{"formula": "KLa2InO5", "sg": "I4/mcm, tetragonal", "xc": "r2SCAN meta-GGA", "volume [Å³/atom]": 16}
{"formula": "Sr3Lu(BO3)3", "sg": "Cmc21", "xc": "HSE06 hybrid DFT", "calculated band gap [eV]": 5.4}
{"formula": "Mn2Ir3Pd2", "sg": "I4/mmm", "xc": "r2SCAN meta-GGA", "magnetic moment [μB/atom]": 0.0}
{"formula": "LiCuHgSiS4", "sg": "I-4", "xc": "HSE06 hybrid DFT", "magnetic moment [μB/atom]": 0.0}
{"formula": "Cu5AuGe5BO18", "sg": "P1, triclinic", "xc": "r²SCAN+U", "shear modulus [GPa]": 27, "Young's modulus [GPa]": 71}
{"formula": "BaTa2O6", "sg": "P-31m, trigonal", "xc": "HSE06 hybrid DFT", "calculated least direct gap [eV]": 6.13, "calculated band gap with spin-orbit coupling [eV]": 5.92, "measured": "BaTa2O6 (orthorhombic): band gap = 4.1 eV; BaTa2O6 (tetragonal, P4/mbm): band gap = 3.8 eV"}
{"formula": "NiPd2B", "sg": "Pnma, orthorhombic", "xc": "r2SCAN meta-GGA", "volume [Å³/atom]": 12}
{"formula": "HfTe", "sg": "P4/nmm, tetragonal", "xc": "r²SCAN+rVV10", "formation energy [eV/atom]": -0.8}
{"formula": "KPt4Si4(110) surface", "sg": "I422, tetragonal", "xc": "r2SCAN meta-GGA", "work function [eV]": 3.0}
{"formula": "VIr2Pt6", "sg": "P-31m, trigonal", "xc": "r2SCAN meta-GGA", "volume [Å³/atom]": 15}
{"formula": "NaRuO3", "sg": "R-3", "xc": "HSE06 hybrid DFT", "calculated least direct gap [eV]": 2.33}
{"formula": "Ba3Fe2O5Br2", "sg": "I213", "xc": "r²SCAN+U+rVV10, with faces that a learned potential relaxed and DFT didn't", "formation energy of a 5 nm particle, from slabs that a learned potential relaxed and DFT didn't [eV per atom]": -2.330}